First-principles data

r²SCAN gives Rb4Bi2O5 (Cm) an average Bader charge of Rb of 0.84 e, an average Bader charge of Bi of 1.53 e and an average Bader charge of O of -1.28 e. r²SCAN gives DyCr6Ge6 (Amm2) an average Bader charge of Dy of 1.53 e, an average Bader charge of Cr of 0.51 e and an average Bader charge of Ge of -0.76 e.